Calculations on Si: silicon with 1 Na added and 3 Si removed, in charge state −1, structure 921bc1 with r2SCAN yield an energy difference ΔE with respect to the starting configuration of -2.74 eV.
Calculations on LiSiBO4 (#7) with DD-r2SCANH yield a DD-r2SCANH minimum direct gap minus fundamental gap of 0.15 eV.